Calculated properties

With r2SCAN, we obtain for K10PdPtAg2O4 (I4/mmm) a ΔH_f of -0.75 eV/atom. With HSE06, we obtain for a (10-10)-oriented trigonal Ti-V compound Ti5V7 surface (P-3m1, trigonal) (12.9 Å thin film) a work function Φ of 3.98 eV. With HSE06, we obtain for a (101)-oriented tetragonal Sr-Ga compound SrGa6 surface (P4/nbm, tetragonal) (7.2 Å thin film) a theoretical electronic band gap of 0.00 eV. With PBEsol, we obtain for a Bi-on-Hf substitution (3-fold site) in rhombohedral C4Hf8N (R-3m, rhombohedral) (sublattice concentration 1/16) an average DOS within approximately ±0.4 eV of the Fermi level of 0.414 states/eV per atom. Calculations on HfZr2MoC4 (R3m) with MACE-MPA-0 (machine-learned potential) yield an average volume per atom of 12.3 Å³/atom. With LDA, we obtain for a neutral native K interstitial in cubic potassium hydride (KH) (Fm-3m, cubic) (simulation box of 32 atoms) (remark: doubtful) a net spin magnetisation per cell of 0.000 μ_B and a maximum atom-resolved spin moment of 0.000 μ_B. Calculations on a (110) slab of orthorhombic vanadium gallium carbide (V3GaC) (Cmcm, orthorhombic) (5.7 Å thin film) with MACE-MPA-0 (machine-learned potential) yield a specific surface energy of 2.73 J m⁻². With r²SCAN+rVV10, we obtain for Mo2Br7Cl (Cm) an average nearest-neighbor distance for bromine atoms of 2.517 Å and an average nearest-neighbor distance for chlorine atoms of 2.374 Å. Calculations on a two-dimensional structure of rhombohedral titanium sulfide (TiS2) (R3m, rhombohedral) (3-layer) with rev-vdW-DF2 (remark: doubtful) yield an electron affinity of 6.21 eV. With LDA, we obtain for a (11-20) slab of rhombohedral zirconium carbide (Zr3C2) (R-3m, rhombohedral) (8.3 Å thin film) (remark: doubtful: it includes the strain energy of another functional's geometry) a specific surface energy of 2.88 J m⁻². Calculations on a (11-20) slab of rhombohedral hafnium zirconium titanium nitride (Hf2ZrTiN4) (R-3m, rhombohedral) (6.3 Å thin film) with HSE06 yield a work function Φ of 3.09 eV. Calculations on scheelite O4SrW (I41/a, tetragonal) with PET-OMat-S (machine-learned potential) yield a single-crystal elastic constant C44 of 26.39 GPa, a ν_VRH of 0.307, a longitudinal sound speed in the polycrystalline material of 4.040 km/s, a v_t (polycrystal) of 2.130 km/s and an elastic Debye temperature θ_D of 285.4 K. With HSE06, we obtain for SrGe2O5 (P-1) a theoretical largest spacing between adjacent energy levels near the Fermi level of 4.350 eV and a theoretical occupied-unoccupied gap of 4.350 eV. Calculations on the (11-20) surface of SrGeF6 (R-3m) (10.7 Å film) with HSEsol yield an ionization potential (IP) of 11.07 eV. Calculations on a (100) slab of tetragonal calcium ruthenium cobalt silicide (CaRuCoSi2) (I-4m2, tetragonal) (10.0 Å thin film) with PBEsol yield a work function Φ of 4.25 eV. Calculations on monoclinic As2Be2Ge2PSb (C2, monoclinic) with PBEsol yield a v_t (polycrystal) of 3.267 km/s and an elastic Debye temperature θ_D of 394.9 K. Calculations on cubic Zr-V-W compound ZrV4W (F-43m, cubic) with HSE06 yield an average DOS within approximately ±0.4 eV of the Fermi level of 0.918 states/eV per atom. With r²SCAN+SOC, we obtain for a Ta-on-Ti substitution in orthorhombic calcium titanium oxide (CaTi2O4) (Cmcm, orthorhombic) (sublattice concentration 1/12) an average DOS within approximately ±0.4 eV of the Fermi level of 0.416 states/eV per atom. With r2SCAN, we obtain for In substituting for Sn in MgCd3Sn2O8 (Imm2) (1 in 4) a lattice parameter a of 6.332 Å, a length of lattice vector b of 6.422 Å, a unit-cell parameter c of 9.284 Å, a mean distance between the dopant and its 6 nearest neighbours of 2.193 Å and an atomic volume change ΔΩ/Ω_0 of 0.130 %. With r2SCAN, we obtain for an As-on-Ge substitution (site 2 of 3) in hexagonal yttrium manganese germanide (YMn6Ge6) (P6/mmm, hexagonal) (As doping level: 16.7%) a lattice parameter a of 5.214 Å, a unit-cell parameter c of 8.135 Å, a mean distance between the dopant and its 6 nearest neighbours of 2.508 Å and an atomic volume change ΔΩ/Ω_0 of 1.301 %. With HSE06, we obtain for a Na-on-Pt substitution in tetragonal platinum sulfide (PtS) (P42/mmc, tetragonal) (sublattice concentration 1/16) a theoretical largest spacing between adjacent energy levels near the Fermi level of 1.294 eV and a theoretical occupied-unoccupied gap of 0.000 eV. Measurements on PtS (tetragonal, B17, P42/mmc) find a band gap of 0.64 eV (polycrystal, thermal gap, p-type). With optB86b-vdW+U, we obtain for Mn substituting for Hf in 1T-HfS2 (P-3m1) (1 in 9) a net spin magnetisation per cell of 2.999 μ_B and a maximum atom-resolved spin moment of 3.567 μ_B. With SevenNet-l3i5 (machine-learned potential), we obtain for CsKO8BrCl (R3m) a bulk modulus B of 12 GPa. Calculations on orthorhombic Y-In-Sc-Pd compound YIn2Sc3Pd6 (Immm, orthorhombic) with PBEsol yield a bulk modulus B of 125 GPa. Calculations on C substituting for N in W2NCl8 (P-1) (1 in 4) with BEEF-vdW yield an average DOS within approximately ±0.4 eV of the Fermi level of 0.506 states/eV per atom. Calculations on In3GaAs4 (P3m1) with r²SCAN+SOC yield a theoretical occupied-unoccupied gap of 0.000 eV. With PBEsol, we obtain for a neutral Li vacancy in a sheet of LiH2N (48-atom cell) (remark: doubtful: the moment doesn't fit the electron count, so bands are partly filled on this k-mesh) a net spin magnetisation per cell of 0.667 μ_B and a maximum atom-resolved spin moment of 0.032 μ_B. With HISS, we obtain for a Te-on-S substitution (next to 1 Hg and 3 Zn) in monoclinic HgSSeZn (Cm, monoclinic) (sublattice concentration 1/9) a theoretical largest spacing between adjacent energy levels near the Fermi level of 1.144 eV and a theoretical occupied-unoccupied gap of 1.144 eV. Calculations on monoclinic Hf-Co-Sn compound Hf2CoSn (P21/m, monoclinic) with r²SCAN+rVV10 yield an average DOS within approximately ±0.2 eV of the Fermi level of 0.701 states/eV per atom. Calculations on a Ge-on-Si substitution (site 5 of 5) in tetragonal tantalum tungsten silicide (TaW4Si10) (I4/mmm, tetragonal) (Ge doping level: 10%) with HISS yield an average DOS within approximately ±0.4 eV of the Fermi level of 0.121 states/eV per atom. Calculations on a neutral Eu vacancy in EuI2 (Pbca) (24-atom cell, I-rich) with PET-OMat-S+D3(BJ) (machine-learned potential) yield a formation enthalpy of -2.13 eV. With BEEF-vdW, we obtain for a (100)-oriented tetragonal Zr-Ni-Cu compound ZrNi2Cu surface (I4/mmm, tetragonal) (3.8 Å thin film) a work function Φ of 4.00 eV.